Computed values

compound  system  functional  shortest Hg-Al distance from the solute [Å]  Voronoi volume of the Hg solute [Å³]
Hg at the fcc Al Σ5 (210)[001] symmetric tilt GB  site of lowest segregation energy, one solute atom per 0.89 nm²  r²SCAN  2.92  20.3